We ran DFT (r2SCAN) on yttrium fluoride (YF3) (P-3c1, no. 165) and found that its computed least direct gap is 8.45 eV.